Calculations on ordered CaC₂N₂Se₁.₅S₀.₅ (space group P1) with hybrid DFT (HSE06) (remark: doubtful: the cell and its end members may not have kept one structure) yield a ΔE_mix vs. C2/c CaC₂N₂S₂ and C2/c CaC₂N₂Se₂ of 1.233 meV atom⁻¹.